Calculated properties

At the DFT (r2SCAN) level, the H interstitial (H(i)) in Au (Fm-3m, #225) (ground-state configuration, H adjacent to 4 Au) (remark: rough, from a coarse k-mesh) shows a relaxation volume ΔV_rel of 4.0 Å3.

At the PW6B95-D3(BJ)//ωB97X-D3(BJ) level, the pre-reactive complex of the abstraction GaF3 + H → GaF2 + HF in the gas phase (in the doublet electronic state) (remark: not checked against measurements) shows a H_rel (298 K, separated reactants as zero) of -9.5 kJ mol⁻¹.

At the DD-PBE0 level, self-localized holes in the peroxide configuration (q = +2) in an amorphous In-Zn-O network with 5 In to every 1 Zn (on atoms within a few Å of an O site at the top of the valence band, originally bonded to Zn at 1.97 Å, Zn at 1.99 Å, In at 2.11 Å, In at 2.28 Å, Fermi level at the conduction band minimum, against the perfect film) (remark: a learned potential made the glass; not checked against measurements, and a related check on crystals missed; one site in one model) shows an E_f (q = +2) of 2.44 eV.

At the RPBE//rev-vdW-DF2 level, Ru(CH3C(O)CC(CH3)O) adsorbed at the (100) face of RuAl with Al termination (remark: the same calculation in rev-vdW-DF2 missed its lab check) shows a formation energy w.r.t. Ru(s) + CH4(g) + H2O(g) + H2(g) of 6.49 eV.

According to B2GP-PLYP-D3(BJ)//ωB97X-D3(BJ), cleavage of the TaOCl2–Cl bond in gas-phase TaOCl3 (remark: not checked against measurements) has a bond dissociation energy (BDE) at 0 K of 4.93 eV.

According to PBEsol ΔSCF on r2SCAN+rVV10 geometries, a surface Al atom (bonded to 6 Ni and 2 Al, and to C of the adsorbate; 0.2 Å above the adsorbate-free surface's top heavy atom) beside intact adsorbed CF3 on pristine NiAl (110) facet (1.08 nm⁻² coverage) (remark: its lab check passed, but had no case like this; at best metastable, as a reacted form is lower) has an Al 2p3/2 relative binding energy (substrate line set to zero) of -0.14 eV.

According to PBE0-D3(BJ)//ωB97X-D3(BJ), the gas-phase dissociation YCl2(SMe) → YCl(SMe) + Cl (remark: not checked against measurements) has a bond dissociation energy (BDE) at 0 K of 5.30 eV.

According to r2SCAN+rVV10, an individual Mo atom on the (0001) surface of Re (remark: this method missed its lab check on barriers) has an activation energy for adatom hopping along the easiest direction of 0.308 eV.